Calculated properties

* tetragonal LaAgO (space group P4/nmm, #129): PBEsol compression modulus 67 GPa
* tetragonal Ag4TiTe4 (space group I-42m, #121), antimony atom occupying a titanium lattice site, 1 of 4 replaced: HSE06 computed largest spacing between adjacent energy levels near the Fermi level 1.251 eV, computed E_LUMO − E_HOMO 0.000 eV
* trigonal Ag5Cu4 (space group P-3m1, #164), (10-10) surface, 9.6 Å slab: HSE06 work function 4.1 eV
* Mo3Ge4Si2 (space group C2/m): r2SCAN density of states within about 0.4 eV of the Fermi energy 0.159 states/eV per atom